Computed values

r2SCAN+rVV10 predicts that a neutral S-site vacancy in Ge1 S1 Se1 (space group P21/c) (S-rich regime) has a defect formation enthalpy ΔH_f of 1.46 eV. DFT (r2SCAN) predicts that a neutral P-site vacancy in scandium phosphide (Sc3P2) (space group Pnma) (4c position, (x, y, z) = (0.13, 0.25, 0.29), phosphorus-rich environment) has a defect formation enthalpy ΔH_f of 4.49 eV. DFT (r2SCAN) predicts that a neutral P-site vacancy in strontium palladium phosphide (SrPd2P2) (space group I4/mmm) (P-rich regime) has a defect formation enthalpy ΔH_f of 1.82 eV. DFT (r2SCAN) predicts that a neutral Se vacancy in Ag3BiSe4 (space group C2/m) (site 4h at 0 0.24 0.5, Se-rich) has a defect formation enthalpy ΔH_f of 0.86 eV.